Calculated properties

* rhombohedral LaOF (R-3m), S on F's site, in the growth that favours it most: r²SCAN with HSE06 band edges (remark: further charges may be stable) E_form at the VBM (q = +2) -0.30 eV, E_form at the VBM (q = -1) 4.86 eV